Calculated properties

According to DFT (PBE), cubic Al₂CoRu (space group Fm-3m, No. 225) has an average volume per atom of 12.6 Å^3/atom.